Computed values

* ScAl3 [Pm-3m], L1₂ structure, uniaxial deformation normal to (110) with the transverse lattice parameters held fixed: r2SCAN (remark: past the first instability in r2SCAN) min. phonon freq. (24% tensile strain, small-supercell q-points, excl. Γ acoustic modes, imaginary if < 0) -0.77 THz, min. phonon freq. (27% tensile strain, small-supercell q-points, excl. Γ acoustic modes, imaginary if < 0) -1.50 THz, min. phonon freq. (30% tensile strain, small-supercell q-points, excl. Γ acoustic modes, imaginary if < 0) -1.81 THz
* beta-Ga2O3 [C2/m], Be on Ga's site next to Sn on Ga's site, charge 0, on the Ga site with 4 O at 1.84 to 1.87 Å and the Ga site with 6 O at 1.94 to 2.08 Å: r2SCAN (remark: such values missed their lab check, which had only other elements) mean initial-state Ga 2p binding energy shift of 2 atoms at 2.9 Å from the defect centre, relative to the pristine crystal 0.06 eV, mean initial-state Ga 2p binding energy shift of 2 atoms at 3.3 Å from the defect centre, relative to the pristine crystal -0.15 eV, defect-induced change in the 2p binding energy of one gallium atom 3.6 Å from the center of the defect (initial-state model, relative to the perfect crystal) 0.18 eV
* MoOF4* → MoOF3* + F* on Mo(110) already carrying 3.6 × 10¹⁴ C2H5/cm², cell cross-section 1.12 nm^2: RPBE//rev-vdW-DF2 (remark: the layer rearranges into a higher form than its reference, and a lower one may exist; it may split as it lands; the barrier may be too high, as the path starts above the reactants' lowest state) ETS − EIS, with the adsorbed reactant as initial state 0.44 eV
* α-cristobalite SiO2(101) with 4.9 single silanols per nm², band of the bend of OH bonded to Si (mixed with the Si-O stretch of OH bonded to Si; motion of the slab's own bonds; the 3rd highest in wavenumber of 3 such; 2 modes per cell) at the reacting site before the step Hf-O-H* + TiCl4 → Hf-O-TiCl3* + HCl (earlier: HfCl4 binds at O-H and loses Cl as HCl, then H2O replaces the grafted group's Cl with OH, releasing HCl (three times)), 1.6 nm² cell: r2SCAN+rVV10 (remark: such values missed their lab check in r2SCAN+rVV10) lower end of the band's harmonic frequency range 888 cm^-1, ω_harm (highest mode of the band) 894 cm^-1
* clean (111) surface of iridium, band of the skeletal bend at N bonded to two C and two Ir (mixed with the antisymmetric Ir-N stretch of N bonded to two C and two Ir; skeletal bend at Ir bonded to 9 Ir and N; the 2nd highest in wavenumber of 3 such; one mode per cell) at the reacting site before the step SiMe3* → SiMe2* + Me* (earlier: SiMe3(NMe2) dissociates at its bond to NMe2), supercell cross-section 1.0 nm²: PBEsol (remark: such values missed their lab check in r2SCAN+rVV10) ω_harm 421 cm^-1
* the aqueous oxidation of the Si-Si bond of SiHF-Si on an edge of a ten-atom cage cut from silicon and capped with H, as on a (100) face (a cluster model of silicon) by H2O2 with HF, 3 further explicit waters, etchant at 1 mol/L, its parts already together, multistep oxidation: LC-ωPBE-D3(BJ)/SMD//B3LYP-D4 (remark: this method missed its lab check) G_rel of the reactant complex (RC) at 25 °C, with the infinitely separated reactants set to zero 21.8 kJ mol⁻¹, Gibbs energy of activation for TS1 measured from the separated reactants (Si-O formation and H transfer, 25 °C) 46.1 kJ mol⁻¹, free energy of the adduct intermediate relative to the isolated reactants at 25 °C 43.8 kJ mol⁻¹, TS2 free energy relative to the sum of the isolated reactants (Si-O forms as Si-Si and O-O break with H transfer, T = 25 °C) 84.1 kJ mol⁻¹, ΔG(separated reactants → product complex) at 25 °C -470.5 kJ mol⁻¹
* amorphous InZnO_x (In/Zn = 1/5), O atom (bonded to 4 Zn; 2.94 Å from the defect) at an O vacancy holding one H (charge +1; as H on metal; the missing O was bonded to 4 Zn; nearest metals Zn at 1.9 Å, Zn at 2.0 Å, Zn at 2.2 Å, Zn at 2.3 Å and Zn at 2.7 Å): HSE06 on r2SCAN geometries (remark: such values missed their lab check; a learned potential made the glass) NQCC C_Q for ¹⁷O 2.76 MHz
* amorphous 5:1:3 indium-gallium-zinc oxide, In atom (with a share of the trapped electrons; neighbours O at 2.15, 2.17, 2.26 and 2.60 Å; nearest metal Zn at 2.61 Å; 3.01 Å from the defect) at interstitial H (charge -1; as a hydroxyl; nearest metals Zn at 2.4 Å, Zn at 2.5 Å, In at 2.7 Å, In at 3.0 Å and Zn at 3.1 Å): HSE06 ΔSCF on r2SCAN geometries (remark: not checked against measurements; a learned potential made the glass; it may ionize in a larger cell; metals trap two of the electrons, and in HSE06 such forms are almost never as stable as charge +1; without the cell's charged background, about 0.2 eV higher per unit of positive charge) indium 3d core-level binding energy minus its mean value in the film without defects -1.14 eV